formula	symmetry	case	theory	result	experiment
wurtzite aluminum antimonide	-	(0001) plane strained biaxially by +2.4%, remaining dimensions unchanged	r2SCAN+D3(BJ)	theoretical lowest direct band-gap energy E_dir 1.014 eV	unstrained AlSb (F-43m): smallest direct gap 2.2 eV (Gamma-point gap)
AuAg₂Cu₃	Fmm2	-	PBEsol	theoretical density 10.91 g/cc; avg. NN distance rNN 2.466 Å; unit-cell parameter a 5.169 Å; unit-cell edge length b 9.930 Å; length of lattice vector c 7.159 Å; mean distance d_avg of the 15 nearest atoms from the Cu site 3.031 Å	-